Compound & Case & Method & Remark & Free-surface segregation energy from a substitutional site in bulk Cu (negative if bound) (solute at its most stable site on either fracture surface) [eV] \\
\hline
P impurity in the Σ17 (410)/[001] symmetrical tilt grain boundary of fcc Cu & one solute per 0.79 nm² of boundary area & r2SCAN & not checked against measurements & -1.61 \\